DFT results

* OsS2Cl12 in No. 12, on the lattice of OsS2Br12: r2SCAN+rVV10 largest spin moment on one atom 1.559 μB
* PtLa in No. 194: WC elastic constant C13 68.88 GPa, elastic constant C33 127.8 GPa, elastic constant C44 28.04 GPa, Poisson's ratio (Hill average) 0.378, longitudinal speed of sound in a polycrystal 3.404 km/s, transverse speed of sound in a polycrystal 1.510 km/s
* CoFeMg6C8 in No. 2: PET-OMat-S (machine-learned potential) volume 11.7 Å³/atom
* brookite TiO2 in Pbca, +5.4% shear strain between [001] and [100]: r²SCAN mean electron mass 1.38 m_e; vs experiment: unstrained TiO2 (anatase, I41/amd): electron mass = 1 m_e (approximate)
* ordered Sr2Mg0.5Zn0.5Sb2 in No. 8, +1.5% biaxial strain in the (001) plane: r²SCAN lattice constant a 18.00 Å, lattice constant b 4.790 Å, lattice constant c 7.831 Å, density 4.561 g/cm³, mean distance to the nearest neighbour 3.041 Å, shortest distance from Sb to its first shell of neighbours 2.817 Å
* Pt3TeSe5 in No. 146: HSE06+D3(BJ) (remark: doubtful: it includes the strain energy of another functional's geometry) energy of formation -0.45 eV/atom
* VPbAg2O4 in No. 187: r²SCAN net moment 0.12 μB/atom
* ordered Ga0.125Al0.875As in No. 25: TASK (remark: doubtful) mean electron mass 0.33 m_e